First-principles data

GGA-PBEsol run on Ta2V3Re6Si [Amm2] finished: V/N = 14.4 Å3/atom
GGA-PBEsol run on Mg2Pt6B [P4/mmm], neutral O interstitial defect, 36-atom supercell finished: mean density of states in a window of roughly ±0.4 eV centred on EF = 0.575 states/eV per atom
HISS run on MgCdZn2Se4(010) surface [Cm], 4.1 Å thin film finished: computed minimum direct band gap = 3.716 eV
MS0 run on In6AlP4As3 [Cm], neutral In vacancy (site 5 of 6), 42-atom cell (remark: doubtful: the moment doesn't fit the electron count, so bands are partly filled on this k-mesh) finished: total spin magnetic moment of the cell = 2.1 Bohr magnetons, highest spin moment of any atom = 0.319 Bohr magnetons
HSEsol run on YPdZnGe2 [I-4m2], neutral Ge-on-Pd antisite defect, 25-atom supercell finished: mean density of states in a window of roughly ±0.4 eV centred on EF = 0.279 states/eV per atom
MS-PBEl run on Ag2TlAlS4 [I-4], substitutional Ge on the Al site, sublattice concentration 1/4 finished: computed widest band gap in the vicinity of the Fermi level = 0.506 eV, computed electronic gap between occupied and empty levels = 0.000 eV
GGA-PBEsol run on Ba2LaO3, slab model of the (001) surface, around 12 Å in thickness, indices relative to the ordered structure's axes finished: unit-cell parameter a = 3.743 angstrom, b lattice parameter = 5.328 angstrom, mean nearest-neighbor separation = 2.508 angstrom, separation of the outermost nuclei along the surface normal = 9.749 angstrom
r2SCAN+D3(BJ) run on YPSe4 [P-1] finished: electron effective mass m* = 0.68 m_0